Calculated properties

r²SCAN+rVV10 run on MFM capacitor of tetragonal (P4mm) PbZr0.5Ti0.5O3 (001) with its Ni-terminated NiAl(001) top and bottom electrodes shorted, 17 cation planes thick, ending in PbO, ordered alloy, CsCl-type NiAl strained to fit the film, abrupt single-domain model, at the interface that the polarization points toward (remark: not checked against measurements) finished: distance from the film's outermost cations to the electrode's first plane = 2.25 Å, buckling of the electrode's first plane = 0.42 Å, Bader charge of the nearer half of the electrode = -0.53 e/nm², mean Bader charge of the film's outermost O = -1.23 e, greatest height of the film's O beyond its outermost cations = -0.13 Å
r²SCAN+rVV10 run on shorted metal-ferroelectric-metal structure of Pca2_1 Hf0.5Zr0.5O2(001) with Ti-terminated TiN(111) as top and bottom electrodes, 8 cation planes thick, ordered alloy, rock-salt TiN strained to fit the film, single domain, polarization counted from cubic fluorite, with Si in place of all the outermost cations at its top interface, polarized toward the top interface, at the interface that the polarization points away from (remark: not checked against measurements; an interface reacted) finished: distance from the film's outermost cations to the electrode's first plane = 2.77 Å, buckling of the electrode's first plane = 0.13 Å, Bader charge of the nearer half of the electrode = 6.12 e/nm², mean Bader charge of the film's outermost O = -1.40 e, greatest height of the film's O beyond its outermost cations = 1.64 Å
r²SCAN+rVV10 run on a shorted capacitor of polar (Pca21) Hf0.5Zr0.5O2 (111) between Ir(111) electrodes, 6 cation planes thick, ordered alloy, fcc Ir strained to fit the film, abrupt single-domain model, polarization counted from cubic fluorite, with 1/2 O added and 1/2 H added for each outermost cation at its top interface, polarized away from the top interface, at the interface that the polarization points away from (remark: not checked against measurements) finished: distance from the film's outermost cations to the electrode's first plane = 3.60 Å, buckling of the electrode's first plane = 0.16 Å, Bader charge of the nearer half of the electrode = 2.80 e/nm², mean Bader charge of the film's outermost H = 0.64 e, mean Bader charge of the film's outermost O = -1.22 e, greatest height of the film's H beyond its outermost cations = 1.55 Å
r²SCAN+rVV10 run on shorted MIM capacitor with a wurtzite Al0.67Sc0.33N(0001) dielectric and Mo(110) electrodes, 8 cation planes thick, ordered alloy with zigzag chains of the rarer cation, bcc Mo strained to fit the film, single domain, with 1/3 F added for each outermost cation at its top interface, polarized away from the top interface, at the interface that the polarization points away from (remark: not checked against measurements; an interface reacted) finished: distance from the film's outermost cations to the electrode's first plane = 2.62 Å, buckling of the electrode's first plane = 0.19 Å, Bader charge of the nearer half of the electrode = 4.81 e/nm², mean Bader charge of the film's outermost F = -0.89 e, mean Bader charge of the film's outermost N = -1.89 e, greatest height of the film's F beyond its outermost cations = -0.30 Å
r²SCAN+rVV10 run on MFM capacitor at 0 V (ferroelectric: Pca21 Hf0.5Zr0.5O2 (001), both electrodes: Si-terminated CoSi2 (001)), 8 cation planes thick, ordered alloy, fluorite-type CoSi2 strained to fit the film, abrupt single-domain model, polarization counted from cubic fluorite, with 1 O added for each outermost cation at its top interface, polarized away from the top interface, at the interface that the polarization points toward (remark: not checked against measurements; the electrode is strained by up to 5.1%) finished: distance from the film's outermost cations to the electrode's first plane = 2.31 Å, buckling of the electrode's first plane = 0.07 Å, Bader charge of the nearer half of the electrode = 1.55 e/nm², mean Bader charge of the film's outermost O = -1.49 e, greatest height of the film's O beyond its outermost cations = 0.61 Å
r²SCAN+rVV10 run on tetragonal-phase (P4mm) BaTiO3 (001) capacitor with a SrO-ended SrRuO3(001) lower electrode and a SrO-ended SrMoO3(001) upper electrode, shorted, 17 cation planes thick, ending in TiO2, cubic perovskite SrRuO3 and cubic perovskite SrMoO3 strained to fit the film, abrupt single-domain model, polarized away from the top interface, at the interface that the polarization points toward (remark: not checked against measurements) finished: distance from the film's outermost cations to the electrode's first plane = 1.88 Å, buckling of the electrode's first plane = 0.12 Å, Bader charge of the nearer half of the electrode = 0.54 e/nm², mean Bader charge of the film's outermost O = -1.32 e, greatest height of the film's O beyond its outermost cations = -0.09 Å
r²SCAN+rVV10 run on tetragonal (P4mm) PbTiO3(001) sandwiched between short-circuited Au(001) electrodes, 17 cation planes, PbO-terminated, fcc Au strained to the film, abrupt single-domain model, at the interface the polarization points toward (remark: not checked against measurements; the electrode is strained by up to 5.7%) finished: distance from the film's outermost cations to the electrode's first plane = 2.78 Å, buckling of the electrode's first plane = 0.05 Å, Bader charge of the nearer half of the electrode = -1.73 e/nm², mean Bader charge of the film's outermost O = -1.18 e, greatest height of the film's O beyond its outermost cations = -0.33 Å
r²SCAN+rVV10 run on polar o-phase (Pca21) Hf0.5Zr0.5O2 (111) layer between two grounded Rh (111) contacts, 6 cation planes thick, ordered alloy, fcc Rh strained to fit the film, abrupt single-domain model, polarization counted from cubic fluorite, with 1/2 F added for each outermost cation at its top interface, polarized away from the top interface, at the interface that the polarization points toward (remark: not checked against measurements) finished: distance from the film's outermost cations to the electrode's first plane = 2.74 Å, buckling of the electrode's first plane = 0.19 Å, Bader charge of the nearer half of the electrode = -1.13 e/nm², mean Bader charge of the film's outermost O = -1.25 e, greatest height of the film's O beyond its outermost cations = 0.78 Å
r²SCAN+rVV10 run on shorted metal-ferroelectric-metal structure of Pca2_1 HfO2(001) with Ti-terminated TiN(111) as top and bottom electrodes, 8 cation planes thick, rock-salt TiN strained to fit the film, abrupt single-domain model, polarization counted from cubic fluorite, with 1/2 O removed and 1/2 N added for each outermost cation at its top interface, polarized away from the top interface, at the interface that the polarization points away from (remark: not checked against measurements) finished: distance from the film's outermost cations to the electrode's first plane = 2.76 Å, buckling of the electrode's first plane = 0.17 Å, Bader charge of the nearer half of the electrode = 6.92 e/nm², mean Bader charge of the film's outermost N = -1.80 e, mean Bader charge of the film's outermost O = -1.39 e, greatest height of the film's N beyond its outermost cations = 1.48 Å
r²SCAN+rVV10 run on a shorted capacitor of wurtzite Al0.67Sc0.33N (0001) between Ti-ended TiN(111) electrodes, 8 cation planes thick, ordered alloy with zigzag chains of the rarer cation, rock-salt TiN strained to fit the film, single domain, with Ga in place of all the outermost cations at its top interface, polarized toward the top interface, at the interface that the polarization points toward (remark: not checked against measurements; the electrode is strained by up to 5.6%; an interface reacted; the film reconstructed here) finished: distance from the film's outermost cations to the electrode's first plane = 2.45 Å, buckling of the electrode's first plane = 0.02 Å, Bader charge of the nearer half of the electrode = 11.50 e/nm², mean Bader charge of the film's outermost N = -1.68 e, greatest height of the film's N beyond its outermost cations = 1.16 Å
r²SCAN+rVV10 run on short-circuited Mo(110)/Pca2_1-Hf0.5Zr0.5O2(001)/Mo(110) heterostructure, 8 cation planes thick, ordered alloy, bcc Mo strained to fit the film, abrupt single-domain model, polarization counted from cubic fluorite, with Al in place of the metal of the electrode's first plane at its top interface, polarized away from the top interface, at the interface that the polarization points toward (remark: not checked against measurements; an electrode reconstructed; the film reconstructed here) finished: distance from the film's outermost cations to the electrode's first plane = 2.56 Å, buckling of the electrode's first plane = 0.30 Å, Bader charge of the nearer half of the electrode = 0.35 e/nm², mean Bader charge of the film's outermost O = -1.26 e, greatest height of the film's O beyond its outermost cations = 1.08 Å
r²SCAN+rVV10 run on shorted MIM capacitor with a wurtzite AlN(0001) dielectric and Pt(111) electrodes, 8 cation planes thick, fcc Pt strained to fit the film, single domain, with 1/3 F added for each outermost cation at its top interface, polarized away from the top interface, at the interface that the polarization points toward (remark: not checked against measurements; an interface reacted) finished: distance from the film's outermost cations to the electrode's first plane = 2.36 Å, buckling of the electrode's first plane = 0.15 Å, Bader charge of the nearer half of the electrode = -6.92 e/nm², mean Bader charge of the film's outermost N = -2.36 e, greatest height of the film's N beyond its outermost cations = -0.63 Å